ωB97X-D3(BJ) predicts that the gas-phase reaction Ru(cyclo[CHCHCHCHN])(EtCp) + Si(OH)3(Si(OH)3) → Ru(Si(OH)3)(EtCp) + Si(OH)3(cyclo[NCHCHCHCH]) (second reactant: a molecular model of an oxygen vacancy, which is an Si-Si bond; surface modeled: silica) has a Ru–N interatomic distance for the bond that reacts in the first reactant of 2.18 angstrom, a Ru-N Mayer BO (reacting bond, reactant 1) of 0.42, a Hirshfeld atomic charge on ruthenium in reactant 1 of 0.31 e, a reacting Si–Si bond distance in reactant 2 of 2.32 angstrom, a Mayer bond order of the reacting Si–Si bond in the second reactant of 0.88 and a net atomic charge of the reacting Si in reactant 2 by Hirshfeld partitioning of 0.42 e. ωB97X-D3(BJ) predicts that the transition state of the gas-phase silylation Ru(Me-amd)2(CO)2 + SiH2Cl2 → Ru(Me-amd)(SiHCl2)(CO)2 + HMe-amd (singlet path; HMe-amd: N,N'-dimethylacetamidine, Me-amd: N,N'-dimethylacetamidinate) has a bond-breaking Ru···N distance of 2.07 angstrom, a MBO(Ru–N) for the breaking bond of 0.75, a bond-breaking H···Si distance of 1.68 angstrom, a MBO(H–Si) for the breaking bond of 0.41, a bond-forming Ru···Si distance of 2.47 angstrom and a Mayer bond order (MBO) of the Ru–Si bond being formed of 0.53.